Computed values

Sc2Ta2GaAs (#22) by PBE → mean atomic volume 18 Å³/atom
γ-Fe by AM05 (remark: not the ground state; doubtful) → polycrystalline longitudinal sound velocity 7.845 km/s, vt (polycrystal) 4.544 km/s, θD^el 701.6 K; vs measured: Fe (Im-3m): longitudinal speed of sound = 6 km/s (polycrystal, Armco iron, commercial purity), transverse speed of sound = 3.23 km/s (polycrystal, 293 K), Debye temperature = 453 K (calorimetric, fit to whole heat capacity curve)
BaSrTi2O6 (R3m), -1% biaxial strain in the (0001) plane by PBEsol+U (remark: doubtful) → hole effective mass mh* harmonically averaged over directions 1.129 m₀
Ga3InAs4 (#8) by MACE-MPA-0 (machine-learned potential) → mean atomic volume 25 Å³/atom
SnSi5 (#44), at 0.5 gigapascals by PBEsol → frequency of the lowest Γ-point optical mode (negative values denote imaginary frequencies) 82.74 1/cm
ZrVP (Pnma) by PBE → enthalpy of formation -1.1 eV/atom
ScCu2InO4 (#12), -2.25% (001) biaxial strain by PBEsol → mean atomic volume 13 Å³/atom
Pb2GaSbO6 (#123), -1% (100) biaxial strain by PBEsol → mean atomic volume 12 Å³/atom
RuIrCo (#44), ε = -2.4% along [001], all other strain components zero by PET-OMat-S (machine-learned potential) → E_strained − E_unstrained 12.94 meV atom⁻¹, uniaxial stress (tension positive) -14.04 GPa
spinel ZnMn2O4, +2.4% axial strain in the [001] direction by PBEsol (remark: not the ground state) → mean strain normal to the load axis -0.637 %
MgTiAgTl (#216) by r2SCAN → frequency of the lowest Γ-point optical mode (negative values denote imaginary frequencies) 85.78 1/cm
SrVAs2 (#14) by PBEsol → mean atomic volume 26 Å³/atom